Simulation summary

| Compound | Space group | System | Method | Result |
|---|---|---|---|---|
| SrCu9Ge4 | I4/mcm | - | r2SCAN | N_4d(E_F) of Sr in states/(eV·Sr atom) 0.29; N_3d(E_F) of Cu in states/(eV·Cu atom) 0.061; N_4s(E_F) of Ge in states/(eV·Ge atom) 0.028; N_4p(E_F) of Ge in states/(eV·Ge atom) 0.23 |
| Ag9O2F14 | P1 | - | r2SCAN+rVV10 | formation energy per atom -1.14 eV atom⁻¹ |
| Ca2Pt6Ge | C2/m | - | r2SCAN | Bader volume averaged over Ca sites 12.3 Å3; Bader volume averaged over Pt sites 20.8 Å3; Bader volume averaged over Ge sites 13.0 Å3 |
| MgAu2Ga | P63/mmc | - | r2SCAN | formation energy per atom -0.44 eV atom⁻¹ |
| Li3Mn2O5 | P-1 | - | r2SCAN+U | electron density-of-states effective mass 3.7 m₀; effective density of states at the conduction band edge at 300 K 1.8e+20 cm⁻³; energy of the next same-spin conduction band above the lowest conduction band 0.10 eV; hole effective mass 13 m₀; valence-band density-of-states effective mass 9.7 m₀; valence band effective density of states N_v at 300 K 7.6e+20 cm⁻³ |
| SeF | P1 | - | r2SCAN+rVV10 shifted to the HSE06 gap | n at 589 nm along the indicatrix axis 31° from the crystallographic c axis 2.10; refractive index at 589 nm in a direction 38° from the b axis 2.27; refractive index at 589 nm in a direction 4° from the a axis 2.75 |
| C12H8FN3 | P-1 | - | r2SCAN+rVV10 | modulus of rigidity (G) 6.6 GPa; E-modulus 17.0 GPa; transverse contraction ratio 0.29; mass per unit volume 1.57 g/cc; bulk modulus −V(∂P/∂V) 12.8 GPa; elastic anisotropy index Aᵁ 3.2 |
| ZrTiAu6 | C2/m | - | r2SCAN | elastic stiffness C46 15.2 GPa |
| NiPd5Ga2 | Pbam | - | r2SCAN | formation energy per atom -0.43 eV atom⁻¹ |
| CoPt3 | Imm2 | - | r2SCAN | magnitude of the Co spin magnetic moment with spin-orbit coupling 2.28 μ_B; magnitude of the Pt spin magnetic moment with spin-orbit coupling 0.33 μ_B; total spin magnetic moment with spin-orbit coupling 3.14 μB per formula unit |
| U2RhC2 | I4/mmm | - | r2SCAN | EFG V_zz (Rh) -19.1 ×10²¹ V/m²; asymmetry parameter η of the Rh EFG tensor 0.00; EFG V_zz (C) 0.35 ×10²¹ V/m²; asymmetry parameter η of the C EFG tensor 0.00 |
| ZrAgSn2 | P4/nmm | 119Sn Mössbauer spectrum | r2SCAN | site-averaged isomer shift δ_IS (CaSnO3 or SnO2 reference) 1.93 mm/s |
| La2Pt4Sn3Bi | P-4m2 | - | r2SCAN | Fermi-level density of states 0.58 per eV per atom |
| K2Pb2US6 | C2/m | - | r2SCAN+rVV10 | EFG V_zz (U) 8.64 ×10²¹ V/m²; asymmetry parameter η of the U EFG tensor 0.27 |
| FeNi7Rh2 | P-1 | - | r2SCAN | N_3d(E_F) of Fe in states/(eV·Fe atom) 0.42; N_3d(E_F) of Ni in states/(eV·Ni atom) 0.91; N_4d(E_F) of Rh in states/(eV·Rh atom) 0.65 |
| AgCrF6 | P-1 | - | r2SCAN+U shifted to the HSE06 gap | calculated absorption threshold measured from the band-gap energy 0.11 eV; direct-transition absorption onset at α = 10 × 10⁴ cm⁻¹ 2.73 eV; absorption coefficient at 589 nm from direct transitions 0.00 per μm; theoretical maximum power conversion efficiency of a 0.5 μm thick solar cell from direct absorption 10.6 % |